Computed values

Task: estimate the r2SCAN result for Pd4Au3Ag2In3 in P-3m1 (at 9 GPa).
Answer: N(E) within ~0.4 eV of E_F 0.304 states/eV per atom

Q: What does r2SCAN give for Ca₃Hf₃Sn₂C₂ in P4̄m2?
A: The ΔE_f is -0.43 eV/atom.